DFT results

- Be3WMo2N6 [Cm]: r2SCAN net spin moment 0.00 μB per atom
- ThScPt2 [Fm-3m]: r2SCAN net spin moment 0.00 μB per atom
- GeSeS [I41/acd]: r2SCAN+rVV10 net spin moment 0.00 μB per atom
- Fe3Ni2Si3 [P63/mcm]: PBEsol net spin moment 0.00 μB per atom
- Zr2Fe2Sn [P4/mbm]: PBEsol (remark: the magnetic order is undecided) net spin moment 0.54 μB per atom
- NbFeNiAs [R3m]: r2SCAN+rVV10 net spin moment 0.00 μB per atom
- ZnSn2Sb2 [I41/amd]: HSE06+D3 net spin moment 0.00 μB per atom
- YMn3Au2 [P6/mmm]: r2SCAN (remark: the magnetic order is undecided) net spin moment 0.68 μB per atom
- MgPtGa [P63/mmc]: r2SCAN net spin moment 0.00 μB per atom
- Cs2KAs [P63/mmc]: r2SCAN+rVV10 net spin moment 0.00 μB per atom
- BiGaZrO5 [Cc]: r2SCAN+rVV10 net spin moment 0.00 μB per atom
- Rh2WO7 [P-1]: r2SCAN+rVV10 (remark: the magnetic order is undecided) net spin moment 0.00 μB per atom
- Zr2FePd [Fm-3m]: r2SCAN (remark: the magnetic order is undecided) net spin moment 0.16 μB per atom
- Mo3Al4B2 [P2/c]: r2SCAN (remark: the magnetic order is undecided) net spin moment 0.01 μB per atom
- NiCr2ZrO6 [P-3m1]: r2SCAN+U (remark: the magnetic order is undecided) net spin moment 0.80 μB per atom
- FeIrGa [Pnma]: r2SCAN+rVV10 net spin moment 1.10 μB per atom
- PtSnTe [Pca21]: r2SCAN net spin moment 0.00 μB per atom
- TiW3Si2 [Pmn21]: r2SCAN net spin moment 0.00 μB per atom
- Hf2Si3Bi2 [I4/mmm]: r2SCAN+rVV10 net spin moment 0.00 μB per atom
- CoGaGe2 [Cmcm]: r2SCAN net spin moment 0.10 μB per atom
- Zn3O2 [Cmc21]: r2SCAN net spin moment 0.00 μB per atom
- NaCaNbSiO6 [R3]: r2SCAN net spin moment 0.00 μB per atom
- MgFe2RuO6 [R3]: r2SCAN net spin moment 0.20 μB per atom
- Cs3FeI3Br2F [P1]: r2SCAN+U (remark: the magnetic order is undecided) net spin moment 0.40 μB per atom